Simulation summary

Compound, Space group, System, Functional, Remark, Result
Ta2NbAsB2, Amm2, keeping the Ta2NbAsP2 lattice, LDA (VWN), -, calculated band gap 0.00 eV
FrKI2, R-3m, -, GGA-PBEsol, without LO-TO splitting, top optical phonon 103 cm-1
TiSi2, P21/m, -, GGA-PBEsol, -, density of states within about 0.4 eV of the Fermi level 0.285 states/eV per atom; highest zone-centre vibration of the computed cell 465.4 cm⁻¹
AgInS2, P-4m2, -, r2SCAN meta-GGA, -, lowest optical phonon at the zone centre (negative if imaginary) 39.49 cm⁻¹